Simulation summary

BaNb4O11 [#182], (11-20) facet / DFT-r2SCAN / ionization energy: 6.65 eV
CsK2YNb2O8 [#164], (0001) facet / DFT-r2SCAN / ionization energy: 6.26 eV
Sr2SiB2O7 [P-421m], (201) surface / DFT-r2SCAN / ionization energy: 5.89 eV
CdIn2GeN4 [Pmn21], (110) surface / DFT-r2SCAN / ionization energy: 5.25 eV
SiO2 [#169], (10-10) facet / DFT-r2SCAN / ionization energy: 7.16 eV; vs lab value: SiO2 (amorphous): ionisation energy = 9.4 eV
Sr3Sc2O6 [#139], (101) facet / DFT-r2SCAN / ionization energy: 4.65 eV
BeZnGa4SnGeP8 [Pmn21], (120) surface / DFT-r2SCAN / ionization energy: 5.49 eV
Mg2Zn2InNS4 [#29], (010) facet / DFT-r2SCAN / ionization energy: 6.77 eV
In4GaN5 [#36], (010) facet / DFT-r2SCAN / ionization energy: 5.32 eV